DFT results

| Compound | Symmetry | Functional | Remark | Formation energy referenced to the R3 phases of RuNi3GeSi3 and IrNi3GeSi3 [meV atom⁻¹] |
|---|---|---|---|---|
| IrRuNi6Ge2Si6 | R3, rhombohedral | DFT-LDA | doubtful: it includes the strain energy of another functional's geometry | -2.173 |